DFT results

interstitial H in amorphous In-Ga-Zn oxide (In:Ga:Zn = 3:2:1), 174-atom sample no. 5, Fermi level at the conduction band minimum, against ½H2
functional: HSE06
remark: a learned potential made the glass; not checked against measurements
defect formation energy at the lowest-energy site, q = +1: -0.88 eV
E_form at the most stable site (q = -1, hydride only for q = -1): 1.02 eV

oxygen vacancy in amorphous In–Zn–O (In:Zn = 2:1), sample #5 (168 atoms), Fermi level at the CBM, relative to ½O2
functional: HSE06 (relaxed in HSE06)
remark: a learned potential made the glass; not checked against measurements; corrected for the glass's own relaxation
defect formation energy at the lowest-energy site, q = +2: 1.28 eV

interstitial H in amorphous InGaZnO4 of low density (5.24 g/cm³), 168-atom sample no. 2, Fermi level at the conduction band minimum, against ½H2
functional: DD-PBE0
remark: a learned potential made the glass; not checked against measurements
defect formation energy at the lowest-energy site, q = +1: -0.25 eV
E_form at the most stable site (q = -1, hydride only for q = -1): 0.18 eV
minimum E_form over sites (q = -1, hydroxyl next to 2 trapped electrons): -0.39 eV

an O vacancy in amorphous Ga-Zn oxide (Ga:Zn = 5:1), 174-atom sample no. 5, Fermi level at the conduction band minimum, against ½O2
functional: HSE06 (relaxed in HSE06)
remark: a learned potential made the glass; not checked against measurements
defect formation energy at the lowest-energy site, q = +2: 3.45 eV
defect formation energy at the lowest-energy site, q = 0: 2.56 eV

H interstitial in 2:1:3 (In:Ga:Zn) amorphous In-Ga-Zn oxide, sample #7 (162 atoms), Fermi level at the CBM, relative to ½H2
functional: HISS
remark: a learned potential made the glass; not checked against measurements
defect formation energy at the lowest-energy site, q = +1: -0.74 eV
E_form at the most stable site (q = -1, hydride only for q = -1): 0.53 eV

interstitial H in amorphous In-Zn oxide (In:Zn = 5:1), 174-atom sample no. 1, Fermi level at the conduction band minimum, against ½H2
functional: HSE06 (relaxed in HSE06)
remark: a learned potential made the glass; not checked against measurements; includes a lasting rearrangement of the glass
minimum E_form over sites (q = -1, hydroxyl next to 2 trapped electrons): 0.07 eV

interstitial H in amorphous In-Ga-Zn oxide (In:Ga:Zn = 5:1:6), 162-atom sample no. 3, Fermi level at the conduction band minimum, against ½H2
functional: HSE06
remark: a learned potential made the glass; not checked against measurements; includes a lasting rearrangement of the glass
minimum E_form over sites (q = -1, hydroxyl next to 2 trapped electrons): 0.06 eV

oxygen vacancy in amorphous In–Ga–O (In:Ga = 1:1), sample #4 (180 atoms), Fermi level at the CBM, relative to ½O2
functional: r²SCAN
remark: a learned potential made the glass; not checked against measurements; corrected for the glass's own relaxation
defect formation energy at the lowest-energy site, q = +2: 1.74 eV

H interstitial in 1:1:2 (In:Ga:Zn) amorphous In-Ga-Zn oxide, sample #8 (162 atoms), Fermi level at the CBM, relative to ½H2
functional: r²SCAN
remark: a learned potential made the glass; not checked against measurements; the trap may ionise in a larger cell; includes a lasting rearrangement of the glass
minimum E_form over sites (q = -1, hydroxyl next to 2 trapped electrons): -0.05 eV

H interstitial in 1:3:6 (In:Ga:Zn) amorphous In-Ga-Zn oxide, sample #4 (154 atoms), Fermi level at the CBM, relative to ½H2
functional: HSE06 (relaxed in HSE06)
remark: a learned potential made the glass; not checked against measurements; includes a lasting rearrangement of the glass
minimum E_form over sites (q = -1, hydroxyl next to 2 trapped electrons): -1.06 eV

H interstitial in an amorphous In-Ga mixed oxide (In:Ga = 2:1 by moles of metal), sample #8 (180 atoms), Fermi level at the CBM, relative to ½H2
functional: DD-PBE0
remark: a learned potential made the glass; not checked against measurements
defect formation energy at the lowest-energy site, q = +1: -1.00 eV
E_form at the most stable site (q = -1, hydride only for q = -1): 0.85 eV

V_O in a-Ga2O3, sample #2 (180 atoms), Fermi level at the CBM, relative to ½O2
functional: HSE06 (relaxed in HSE06)
remark: a learned potential made the glass; not checked against measurements
defect formation energy at the lowest-energy site, q = +2: 3.39 eV
defect formation energy at the lowest-energy site, q = 0: 2.77 eV

H interstitial in an amorphous In-Ga mixed oxide (In:Ga = 1:5 by moles of metal), sample #7 (180 atoms), Fermi level at the CBM, relative to ½H2
functional: HISS
remark: a learned potential made the glass; not checked against measurements
defect formation energy at the lowest-energy site, q = +1: -0.32 eV
E_form at the most stable site (q = -1, hydride only for q = -1): 0.07 eV

V_O in a-In2O3, sample #2 (180 atoms), Fermi level at the CBM, relative to ½O2
functional: DD-PBE0
remark: a learned potential made the glass; not checked against measurements
defect formation energy at the lowest-energy site, q = +2: 1.59 eV
defect formation energy at the lowest-energy site, q = 0: 2.24 eV

interstitial H in amorphous In-Ga oxide (In:Ga = 3:1), 180-atom sample no. 2, Fermi level at the conduction band minimum, against ½H2
functional: r²SCAN
remark: a learned potential made the glass; not checked against measurements; the trap may ionise in a larger cell
minimum E_form over sites (q = -1, hydroxyl next to 2 trapped electrons): 0.59 eV

oxygen vacancy in amorphous In–Ga–Zn–O (In:Ga:Zn = 3:1:2), sample #1 (168 atoms), Fermi level at the CBM, relative to ½O2
functional: DD-PBE0
remark: a learned potential made the glass; not checked against measurements
defect formation energy at the lowest-energy site, q = 0: 2.48 eV

oxygen vacancy in amorphous Ga–Zn–O (Ga:Zn = 1:2), sample #4 (156 atoms), Fermi level at the CBM, relative to ½O2
functional: HISS
remark: a learned potential made the glass; not checked against measurements
defect formation energy at the lowest-energy site, q = +2: 3.82 eV
defect formation energy at the lowest-energy site, q = 0: 3.24 eV

H interstitial in 1:4:1 (In:Ga:Zn) amorphous In-Ga-Zn oxide, sample #3 (174 atoms), Fermi level at the CBM, relative to ½H2
functional: HISS
remark: a learned potential made the glass; not checked against measurements
defect formation energy at the lowest-energy site, q = +1: 0.10 eV
E_form at the most stable site (q = -1, hydride only for q = -1): -0.22 eV

interstitial H in amorphous In-Ga-Zn oxide (In:Ga:Zn = 1:2:1), 171-atom sample no. 7, Fermi level at the conduction band minimum, against ½H2
functional: r²SCAN
remark: a learned potential made the glass; not checked against measurements; includes a lasting rearrangement of the glass
minimum E_form over sites (q = -1, hydroxyl next to 2 trapped electrons): 0.59 eV

oxygen vacancy in amorphous In–Ga–Zn–O (In:Ga:Zn = 2:1:1), sample #1 (171 atoms), Fermi level at the CBM, relative to ½O2
functional: HSE06 (relaxed in HSE06)
remark: a learned potential made the glass; not checked against measurements
defect formation energy at the lowest-energy site, q = 0: 2.45 eV

H interstitial in 2:1:2 (In:Ga:Zn) amorphous In-Ga-Zn oxide, sample #3 (161 atoms), Fermi level at the CBM, relative to ½H2
functional: HSE06 (relaxed in HSE06)
remark: a learned potential made the glass; not checked against measurements
defect formation energy at the lowest-energy site, q = +1: -1.13 eV
E_form at the most stable site (q = -1, hydride only for q = -1): 0.98 eV
minimum E_form over sites (q = -1, hydroxyl next to 2 trapped electrons): 0.35 eV

H interstitial in an amorphous Ga-Zn mixed oxide (Ga:Zn = 1:5 by moles of metal), sample #6 (150 atoms), Fermi level at the CBM, relative to ½H2
functional: HSE06
remark: a learned potential made the glass; not checked against measurements
E_form at the most stable site (q = -1, hydride only for q = -1): 0.67 eV

H interstitial in 4:1:1 (In:Ga:Zn) amorphous In-Ga-Zn oxide, averaged over samples, E_F at the CBM, relative to ½H2
functional: r²SCAN
remark: a learned potential made the glass; not checked against measurements
defect formation energy at the lowest-energy site, q = +1: -1.55 eV
E_form at the most stable site (q = -1, hydride only for q = -1): 0.92 eV

an O vacancy in amorphous Ga-Zn oxide (Ga:Zn = 2:1), mean over samples, Fermi level at the conduction band minimum, against ½O2
functional: HISS
remark: a learned potential made the glass; not checked against measurements
defect formation energy at the lowest-energy site, q = +2: 4.29 eV
defect formation energy at the lowest-energy site, q = 0: 3.17 eV

oxygen vacancy in amorphous In–Ga–Zn–O (In:Ga:Zn = 2:3:1), sample #8 (174 atoms), Fermi level at the CBM, relative to ½O2
functional: HSE06
remark: a learned potential made the glass; not checked against measurements
defect formation energy at the lowest-energy site, q = 0: 2.31 eV

H interstitial in 10:1:1 (In:Ga:Zn) amorphous In-Ga-Zn oxide, sample #2 (177 atoms), Fermi level at the CBM, relative to ½H2
functional: HSE06 (relaxed in HSE06)
remark: a learned potential made the glass; not checked against measurements; includes a lasting rearrangement of the glass
minimum E_form over sites (q = -1, hydroxyl next to 2 trapped electrons): 0.76 eV

oxygen vacancy in amorphous In–Ga–Zn–O (In:Ga:Zn = 3:1:1), averaged over samples, E_F at the CBM, relative to ½O2
functional: HSE06
remark: a learned potential made the glass; not checked against measurements
defect formation energy at the lowest-energy site, q = +2: 1.55 eV
defect formation energy at the lowest-energy site, q = 0: 2.40 eV

oxygen vacancy in amorphous In–Zn–O (In:Zn = 1:3), sample #3 (153 atoms), Fermi level at the CBM, relative to ½O2
functional: HSE06 (relaxed in HSE06)
remark: a learned potential made the glass; not checked against measurements
defect formation energy at the lowest-energy site, q = +2: 1.69 eV
defect formation energy at the lowest-energy site, q = 0: 2.57 eV

H interstitial in an amorphous In-Zn mixed oxide (In:Zn = 1:2 by moles of metal), sample #5 (156 atoms), Fermi level at the CBM, relative to ½H2
functional: HISS
remark: a learned potential made the glass; not checked against measurements
defect formation energy at the lowest-energy site, q = +1: -0.95 eV
E_form at the most stable site (q = -1, hydride only for q = -1): 0.63 eV

H interstitial in an amorphous Ga-Zn mixed oxide (Ga:Zn = 1:1 by moles of metal), sample #2 (162 atoms), Fermi level at the CBM, relative to ½H2
functional: HISS
remark: a learned potential made the glass; not checked against measurements; includes a lasting rearrangement of the glass
minimum E_form over sites (q = -1, hydroxyl next to 2 trapped electrons): -0.64 eV

oxygen vacancy in amorphous In–Ga–Zn–O (In:Ga:Zn = 4:2:3), sample #3 (168 atoms), Fermi level at the CBM, relative to ½O2
functional: r²SCAN
remark: a learned potential made the glass; not checked against measurements; corrected for the glass's own relaxation
defect formation energy at the lowest-energy site, q = +2: 1.52 eV

interstitial H in amorphous In-Zn oxide (In:Zn = 1:1), 162-atom sample no. 2, Fermi level at the conduction band minimum, against ½H2
functional: HSE06
remark: a learned potential made the glass; not checked against measurements; the trap may ionise in a larger cell; includes a lasting rearrangement of the glass
minimum E_form over sites (q = -1, hydroxyl next to 2 trapped electrons): 0.02 eV